First-principles data

GaB2As3 (Imm2), (100) slab, thickness t = 5.4 Å / PET-MAD-S 1.6+D3(BJ) (machine-learned potential) / surface energy 1.18 J/m²